{"compound": "CdZn3Se4", "space_group": "P-4m2", "system": "Sb substituting for Se (next to 4 Zn), 1 in 16", "method": "PET-OMat-S (machine-learned potential)", "energy of substitution [eV]": 2.15}
{"compound": "Y8Si3PTe4", "space_group": "R-3m", "system": "Hf substituting for Y (next to 3 Si and 3 Te), 1 in 16", "method": "MACE-MPA-0 (machine-learned potential)", "energy of substitution [eV]": 1.28}
{"compound": "LaTaO4", "space_group": "Cmc21", "system": "Co substituting for Ta, 1 in 4", "method": "DFT-PBEsol", "energy of substitution [eV]": 8.80}
{"compound": "ordered Sn0.5Ge0.5Te", "space_group": "Cm", "system": "substitutional indium on the tin site (site 3 of 4), 1 in 12", "method": "PET-OMat-S (machine-learned potential)", "energy of substitution [eV]": -0.06}
{"compound": "Co5Ni2Ge4", "space_group": "P3m1", "system": "substitutional gallium on the cobalt site (next to 7 Co, 6 Ge and 1 Ni), 1 in 15", "method": "DFT-r2SCAN", "energy of substitution [eV]": 0.23}
{"compound": "L12 Pt3Ag", "space_group": "Pm-3m", "system": "substitutional zinc on the platinum site, 1 in 24", "method": "BLYP", "remark": "doubtful: it includes the strain energy of another functional's geometry", "energy of substitution [eV]": -1.03}
{"compound": "Mg6ZrS8", "space_group": "I4/mmm", "system": "P substituting for S (6-fold site), 1 in 16", "method": "DFT-r2SCAN", "energy of substitution [eV]": 3.47}
{"compound": "Ti3Ta3V2C4", "space_group": "P3m1", "system": "Mo substituting for Ta (site 2 of 3), 1 in 12", "method": "DFT-r2SCAN", "energy of substitution [eV]": 1.31}
{"compound": "Sr2Pd3AuGa4", "space_group": "P-4m2", "system": "substitutional indium on the gallium site (site 1 of 3), 1 in 16", "method": "TM", "remark": "doubtful: it includes the strain energy of another functional's geometry", "energy of substitution [eV]": 0.25}
{"compound": "Zr5GaSn3", "space_group": "P6_3/mcm", "system": "substitutional hafnium on the zirconium site (8-fold site), 1 in 20", "method": "PET-OMAD-S (machine-learned potential)", "energy of substitution [eV]": 0.27}
{"compound": "alpha-trimagnesium dinitride", "system": "substitutional selenium on the magnesium site, 1 in 24", "method": "vdW-DF3-opt1", "remark": "doubtful: it includes the strain energy of another functional's geometry", "energy of substitution [eV]": 4.29}
{"compound": "BaAu3Si", "space_group": "P2_1/m", "system": "substitutional tin on the silicon site, 1 in 6", "method": "r2SCAN+SOC", "remark": "doubtful: it includes the strain energy of another functional's geometry", "energy of substitution [eV]": 0.23}
{"compound": "Mn5Ir", "space_group": "P-62m", "system": "substitutional nickel on the manganese site (next to 2 Ir and 10 Mn), 1 in 30", "method": "DFT-HSE06", "remark": "doubtful: the reference from which the result counts may be unsound", "energy of substitution [eV]": -1.99}
{"compound": "KNbO3", "space_group": "P4mm", "system": "Na substituting for K, 1 in 8", "method": "DFT-PBEsol", "energy of substitution [eV]": 0.30}
{"compound": "Ca2Cu4GeAs3", "space_group": "C222", "system": "substitutional phosphorus on the arsenic site (4-fold site), 1 in 9", "method": "DFT-r2SCAN", "energy of substitution [eV]": -0.03}
{"compound": "Sn4S5SeTe2", "space_group": "Pm", "system": "Cl substituting for S (site 5 of 5), 1 in 10", "method": "r2SCAN+SOC", "remark": "doubtful: it includes the strain energy of another functional's geometry", "energy of substitution [eV]": -0.49}
{"compound": "Cu3AsS4", "space_group": "Pmn21", "system": "Hg substituting for Cu (site 1 of 2), 1 in 12", "method": "r2SCAN+rVV10", "energy of substitution [eV]": 1.20}
{"compound": "MgPb2Se3", "space_group": "P-3m1", "system": "substitutional tellurium on the selenium site (next to 6 Pb), 1 in 12", "method": "BLYP+SOC", "remark": "doubtful: it includes the strain energy of another functional's geometry", "energy of substitution [eV]": 0.55}
{"compound": "Sc2WRh9", "space_group": "P4/mmm", "system": "Nb substituting for W, 1 in 4", "method": "DFT-HSE06", "energy of substitution [eV]": -1.24}
{"compound": "orthorhombic copper metagermanate", "system": "substitutional boron on the germanium site, 1 in 8", "method": "r2SCAN+D3(BJ)", "remark": "not the ground state", "energy of substitution [eV]": -0.41}
{"compound": "Mg2RuIn", "space_group": "P63/mmc", "system": "Sn substituting for In, 1 in 8", "method": "MS-B86bl", "remark": "doubtful: it includes the strain energy of another functional's geometry", "energy of substitution [eV]": -0.48}
{"compound": "HfRhNiZn", "space_group": "I-4m2", "system": "substitutional zirconium on the hafnium site, 1 in 8", "method": "BLYP", "remark": "doubtful: it includes the strain energy of another functional's geometry", "energy of substitution [eV]": 0.11}
{"compound": "ZrPd3Ge2", "space_group": "Pmc2_1", "system": "substitutional hafnium on the zirconium site, 1 in 4", "method": "SevenNet-0 (machine-learned potential)", "energy of substitution [eV]": 0.18}
{"compound": "γ-MoC", "space_group": "P-6m2", "system": "Zn substituting for Mo, 1 in 18", "method": "DFT-r2SCAN", "energy of substitution [eV]": 4.24}